According to r2SCAN, Ag3In5 [Pmmm] has a formation energy per atom of 0.03 eV/atom.

At the r2SCAN level, SnSi5N8 [Pm] (+4.5% shear strain between [010] and [001]) shows an effective mass of electrons of 0.52 m_0.

At the GW (G0W0@r2SCAN) level, monoclinic CsK2Au3C6 [C2/m, no. 12] shows a calculated electronic band gap of 3.74 eV.

According to r2SCAN, monoclinic Ru2Nb2C3 [C2/m, no. 12] has an average volume per atom of 11.9 Å³/atom.

At the HSE06 level, tetragonal V3Al [P4/mmm, no. 123] shows a density of states N(E) averaged over approximately EF ± 0.2 eV of 0.469 states/eV per atom, a mean Fermi speed of 3.181 10⁵ m/s and a total energy with respect to the P63/mmc structure of -77.37 meV atom⁻¹.

At the HSE06 level, rhombohedral Ga3In2 [R-3m, no. 166] shows an average volume per atom of 22.9 Å³/atom.

According to PET-OMat-S (machine-learned potential), orthorhombic Sr4Ag3Sn [Pmm2, no. 25] has an average volume per atom of 33.1 Å³/atom.

At the HSE06 level, monoclinic Ba2Ca2Cd2AsPBi2 [Cm, no. 8] shows a calculated electronic band gap of 0.83 eV.